Calculated properties

formula; space group; case; functional; remark; result
tetragonal P42/nmc Hf0.5Zr0.5O2 with Gd substituting 6.25% of the cation sites and charge-compensating vacancies on 1.56% of the O sites; -; Hf15Zr15Gd2O63 SQS supercell, one configuration, matched to the polar phase's (111) plane at +1% biaxial strain, own lowest-energy orientation; r2SCAN+rVV10; the tetragonal cell is distorted, and is tetragonal only on average; "effective coordination number of O 3.3; mean bond length of O 2.150 Å"
loss of a C atom from CHC* to the Al/Sc-terminated Al3Sc(111) surface, leaving CH* + C*; -; -; rev-vdW-DF2; -; "C-C distance in the transition state (breaking bond) 2.40 Å; magnitude of the transition state's imaginary frequency (rigid slab) 219 cm-1; net Bader charge on the adsorbate in the transition state -3.81 e; zero-point correction to the forward barrier -0.07 eV"
Al at the symmetric Σ11 (113)[1-10] tilt GB in face-centered cubic Cu; -; substitutional at Cu site, 1.18 solute atoms/nm²; r2SCAN + Landauer transport; "this method missed its lab check on pure metals' clean boundaries; may not be converged"; "specific resistance added to the clean boundary's 0.0155 fΩ m²; specific resistance 0.0805 fΩ m²; mean electron reflection probability 8.37 %; Landauer conductance per area 1.039 ×10¹⁵ S/m²"
adsorbed MoF6 on β-Si3N4(0001) with surface densities of 6.0 nm⁻² OH and 6.0 nm⁻² NH; -; molecularly adsorbed at 0.67 per nm²; RPA@PBEsol//r2SCAN+rVV10; "not checked against measurements; the surface is metastable, as it has a lower form; a bond of the surface opens"; adsorption energy (negative if bound) -0.37 eV
TaAs; I41md; free-standing 0.62 nm diameter [100] nanowire, 6 atoms per repeat, as Ta3As3; PBEsol + non-self-consistent spin-orbit coupling on rescaled r2SCAN geometries; -; density of states at the Fermi level 0.758 states/(eV atom)
gaseous SnMeI3; -; name: triiodo(methyl)tin; ωB97M-V//ωB97X-D3(BJ); not checked against measurements; "vertical ionization energy 9.47 eV; adiabatic ionization energy 8.96 eV; adiabatic electron affinity 2.17 eV"
reaction Al(CH3CH(CH2)CH3)3I* + Cu* → Al(CH3CH(CH2)CH3)2I* + Cu(CH3CH(CH2)CH3)* on Al-terminated θ-CuAl2(001); -; -; rev-vdW-DF2; "the saddle is only one stage's, and another may be higher; DFT didn't follow the whole path; the saddle is mainly another motion than the bond's breaking"; "Al-C distance in the transition state (breaking bond) 2.72 Å; C-Cu distance in the transition state (forming bond) 1.97 Å; magnitude of the transition state's imaginary frequency (rigid slab) 47 cm-1; net Bader charge on the adsorbate in the transition state -1.01 e; zero-point correction to the forward barrier 0.02 eV"
adsorbed Ru atom on Al/Ru-terminated Ru2Al3(112) (Os2Al3 type); -; most stable termination, unreconstructed; r2SCAN meta-GGA; "not checked against measurements; uses lower magnetic states in which it wasn't relaxed; this ideal face wouldn't be stable in equilibrium"; effective formation energy (against the bulk, stoichiometric crystal at 300 °C) 1.05 eV
isolated neutral Mg–Sb diatomic system; -; lowest state found, referenced to the free atoms; scalar-relativistic r2SCAN; "not checked against measurements; the basis may hold a barely bound electron too tightly"; interaction energy (0.4 Å apart) 2201.4 eV
Zn–O cleavage by H3PO4(aq) in Zn(OH)(H2O)2–OZn(OH)(H2O)2 (In, Ga, Zn or Sn oxide model cluster, e.g. for IGZO or ITO); -; with 3 extra explicit water molecules and 1 M etchant, route where the new group first attaches to the metal; LC-ωPBE-D3(BJ)/SMD//B3LYP-D4; "this method missed its lab check; the metal has fewer neighbors than in many solids, so may react far more easily than its film; the metal may hold too few waters; ωB97M-V's barriers on metals are below measured ones; forms with a further bridge, which can be much lower, were left out"; "Gibbs energy barrier at 25 °C (largest rise from the reactants or any minimum reached first) 23.6 kJ/mol; log10 of the Eyring rate per bond in s⁻¹ (25 °C, 1 mol/L of etchant) 8.7"
amorphous InGaZnO4; -; In atom (bonded to 6 O at 2.14 to 2.38 Å), defect-free, quenched sample 5; r2SCAN with semicore states; "such values missed their lab check, which had only other elements; a learned potential made the glass; the sign means little, as η is near 1"; quadrupole coupling C_Q of ¹¹⁵In 170 MHz
amorphous phase of In-Ga-Zn-O with 5:1:6 cation stoichiometry; -; "In atom (bonded to 5 O; to 6 O without the defect; 3.45 Å from the defect) at an O vacancy holding one H (charge +1; as H on metal; the missing O was bonded to 1 In, 1 Ga and 1 Zn; nearest metals Zn at 1.8 Å, Ga at 2.0 Å, In at 2.7 Å, Zn at 3.3 Å and Zn at 3.4 Å)"; r2SCAN meta-GGA; "such values missed their lab check, which had only other elements; a learned potential made the glass"; "quadrupole coupling C_Q of ¹¹⁵In -210 MHz; field-gradient asymmetry η 0.86"
clean Mo(110); -; "reaction Mo(PhEt)2 → Mo(PhEt)* + PhEt* (Mo(PhEt)2 = bis(ethylbenzene)molybdenum) at a full inhibitor layer of acetylacetone (enol) (bound by Hacac → C5H7O2* + ½ H2; 3.3 per nm²), A = 1.54 nm², P = 10 Pa"; transition-state theory on rev-vdW-DF2//r2SCAN+rVV10; "not checked against measurements; a structure isn't fully relaxed; from a constrained structure, not a true saddle; its electronic state is in doubt; the final products' energy is unknown; the inhibitors move aside, over an unknown barrier; with estimated vibrations"; "log10 of the net rate per site in s⁻¹, ignoring competing reactions (150 °C) -99.4; log10 of the net rate per site in s⁻¹, ignoring competing reactions (250 °C) -80.6; log10 of the net rate per site in s⁻¹, ignoring competing reactions (350 °C) -67.8"
hydrogen-covered 2×1 silicon (001) surface; -; "band of the Ge-H stretch of GeH2 bonded to two Si (the lower in wavenumber of 2 such; one mode per cell) at the reacting site before the step H* + H* → H2(g) (with one atom from each of two neighbouring top atoms that aren't dimerised (SiH-H and GeH-H); each site atom also has an outer H), 2.4 nm² per periodic cell"; rev-vdW-DF2; -; mean length of the stretching bonds 1.552 Å
wz-GaN with a cation-site Sc concentration of 16.7%; -; (0001) film, -2% epitaxial strain, one Ga40Sc8N48 SQS supercell, single-domain state; r2SCAN+rVV10; this method missed its lab check; piezoelectric constant d33,f of a clamped film (along its normal) 2.16 pm/V
Ga/P co-substituted rutile TiO2 (1 Ga and 1 P per 8 f.u., each replacing one Ti); -; most stable ordering identified (Cm), optimized at zero stress; r2SCAN+rVV10; "not checked against measurements; functionals give different space groups"; "mean bond length of Ti 1.939 Å; shortest bond of Ti 1.833 Å; effective coordination number of Ti 5.7; largest displacement of Ti from its ideal site 0.11 Å; mean bond length of P 1.663 Å; shortest bond of P 1.585 Å"
TiN(111), with a full layer of O in the places of the next N, and H on one O in three; -; "surface O atom (bonded to 3 Ti; 0.1 Å below the adsorbate-free surface's top heavy atom) beside reacted 1,3-dimethylimidazol-2-ylidene (turned into C5H9N2 (with H from the slab, with no bond to the surface)), coverage 1.08 per nm²"; RPBE ΔSCF on r2SCAN+rVV10 geometries; "its lab check passed, but had no case like this; an idealized termination; other products may be lower; the hole is probably overscreened in this small cell"; core-level O 1s binding energy (from the Fermi level, calibrated to one measured line) 529.99 eV
oxygen-deficient Ga-doped rutile TiO2 (2 Ti-site Ga and 1 O vacancy in 8 f.u.); -; -2% biaxially strained (001) film, most favorable arrangement found, P1 structure, a ≤ b in the ideal rutile setting; DFT (PBEsol); "the same calculation in r2SCAN+rVV10 missed its lab check; functionals disagree on whether it's polar; the cell is polar, so this may be a frozen ferroelectric's response; r2SCAN+rVV10 missed a lab check of how strain shifts anatase's soft mode; undoped rutile TiO2 comes out much too soft"; "soft-mode frequency along a 57 cm-1; soft-mode frequency along b 57 cm-1; soft-mode frequency along c 131 cm-1; soft-mode share of the ionic permittivity along a 0.20; soft-mode share of the ionic permittivity along b 0.33; soft-mode share of the ionic permittivity along c 0.21"
non-crystalline In-Zn oxide of metal composition In:Zn = 1:1; -; "H atom (neighbours Zn at 1.70 Å (which has 3 O), In at 2.15 Å (5 O), In at 2.24 Å (5 O); nearest O at 2.68 and 2.70 Å) at an O vacancy holding two H (charge +2; as one H on metal and a hydroxyl; the missing O was bonded to 3 In and 1 Zn; nearest metals Zn at 1.9 Å, In at 2.2 Å, In at 2.2 Å, In at 2.7 Å and Zn at 3.3 Å)"; HSE06 on r2SCAN geometries; "such values missed their lab check, which had only other elements; a learned potential made the glass; the structure isn't a minimum in HSE06"; "quadrupole coupling C_Q of ²H 0.038 MHz; field-gradient asymmetry η 0.51"
atomic H adsorbed on hydroxylated monoclinic HfO2(-111), with 2.3 terminal OH and 2.3 bridging OH per nm²; -; coverage 0.76 per nm²; HSE06-D3//r2SCAN+rVV10; "not checked against measurements; a bond of the surface opens"; "adsorption energy (negative if bound) -0.73 eV; adsorption energy (against half a free H2 molecule) 1.54 eV"
CoNb4P; P4/mcc; after r2SCAN structural relaxation; HSE06 + Boltzmann transport with a constant relaxation time; "the same calculation in r2SCAN missed its lab check on Hall coefficients for a constant mean free path; the mean Hall coefficient's sign depends on the scattering that is assumed"; "ordinary weak-field Hall coefficient at 295 K (negative if electron-like) (field along a) -27.8 ×10⁻¹⁰ m³/C; ordinary weak-field Hall coefficient at 295 K (negative if electron-like) (field along c) -26.3 ×10⁻¹⁰ m³/C; ordinary weak-field Hall coefficient at 295 K (negative if electron-like) (averaged over directions) -27.3 ×10⁻¹⁰ m³/C"
amorphous In-Ga-Zn oxide (In:Ga:Zn = 2:1:2); -; "Ga atom (neighbours O at 1.89, 1.90, 1.92 and 2.10 Å; H at 1.71 Å; nearest metal In at 3.11 Å; 1.71 Å from the defect) at an O vacancy holding one H (charge +1; as H on metal; the missing O was bonded to 3 In and 1 Ga; nearest metals Ga at 1.9 Å, In at 2.2 Å, In at 2.4 Å, In at 2.5 Å and Ga at 3.4 Å)"; r2SCAN meta-GGA; "such values missed their lab check; a learned potential made the glass"; "quadrupole coupling C_Q of ⁷¹Ga 7.0 MHz; field-gradient asymmetry η 0.76"
CH3C(CH3)NCCH3(ads) → CH3C(CH2)NCCH3(ads) + H(ads) on Si-terminated CoSi2(111); -; -; rev-vdW-DF2; not checked against measurements; reaction energy (each species adsorbed separately) 0.18 eV
interface-adjacent O vacancy in the SiO2/4H-SiC(1-100) heterostructure; -; 4.6 Å into the amorphous SiO2 from interface 2, at a site bonded to 2 Si, Fermi level at the VBM of 4H-SiC, against O2 molecules; r2SCAN meta-GGA; "one site in one model; not checked against measurements"; "formation energy (charge +1) 4.99 eV; formation energy (charge 0) 6.75 eV; formation energy (charge -1) 9.65 eV; formation energy (charge -2) 13.08 eV"
interstitial O in amorphous In-Ga-Zn oxide (In:Ga:Zn = 3:1:2); -; mean over sites; r2SCAN meta-GGA; "a learned potential made the glass; not checked against measurements, and a related check on crystals missed"; transition level above valence band (0/-2) 0.53 eV
SiH4 on bare Ge(111)-(2×2) featuring adatoms and rest atoms; -; molecularly adsorbed at 0.60 per nm²; rev-vdW-DF2//r2SCAN+rVV10; the same calculation in r2SCAN+rVV10 missed its lab check; adsorption energy (negative if bound) -0.25 eV
C; Fd-3m; Zn substitutional (Zn_C), defect conc. 1E20/cm3, q = +1, 3 unpaired e⁻, excl. free-carrier scattering; PBEsol (partly with r2SCAN force constants) + T-matrix and Boltzmann transport; "the same calculation in r2SCAN missed its lab check on dopants that give free carriers; leaves out scattering by the defect's spin or reorientation; from a small supercell, whose images affect the defect strongly"; "lattice thermal conductivity at 300 K (free paths limited by boundaries to 20 nm) 64.9 W/(m K); lattice thermal conductivity at 300 K (free paths limited by boundaries to 100 nm) 178 W/(m K); lattice thermal conductivity at 300 K (free paths limited by boundaries to 1000 nm) 343 W/(m K)"
bare Ag(111); -; ordered monolayer of the phosphonic acid C8H19O3P (R-PO(OH)2 → RPO3H* + ½ H2, R = octyl), 3.47 molecules per nm², 1 per cell; BEEF-vdW on rev-vdW-DF2 geometries; not checked against measurements; "reaction energy per molecule (from the uncoated surface and the gas, negative if favourable) -1.21 eV; work function of the uncoated surface 4.68 eV"
antipolar o-HfO2 (Pbca) with Sn substituted at 25% of the cation sites; -; fully relaxed Hf24Sn8O64 supercell, one special quasi-random structure; DFT (PBEsol); not checked against measurements; energy relative to the polar Pca21 phase -9.5 meV per formula unit
initially bare Ru(0001), after adsorbing 4.0 Br per nm²; -; reaction 1/2 Br2(g) → Br(surface), 0.76 nm² cell; RPBE//r2SCAN+rVV10; r2SCAN+rVV10 missed its lab check; "mean reaction energy (from zero up to this coverage) -1.92 eV; mean reaction energy (from 1.3 per nm² up to this coverage) -1.91 eV"
gaseous InH2(NHtBu)⁻; -; doublet, anion of: (tert-butylamido)dihydridoindium; ωB97X-D3(BJ); -; zero-point energy 4.022 eV
rutile TiO2 with 1 Al for Ti and 1 Ta for Ti in 8 formula units; -; lowest arrangement found, (101) film clamped to the lattice of IrO2, space group P1, the ideal rutile cell's axes; r2SCAN+rVV10; "this method missed its lab check; for one orientation of the dopants; r2SCAN+rVV10 missed a lab check of how strain shifts anatase's soft mode; undoped rutile TiO2 comes out much too soft"; "soft-mode frequency along a 110 cm-1; soft-mode frequency along b 118 cm-1; soft-mode frequency along c 220 cm-1; soft-mode share of the ionic permittivity along a 0.21; soft-mode share of the ionic permittivity along b 0.37; soft-mode share of the ionic permittivity along c 0.36"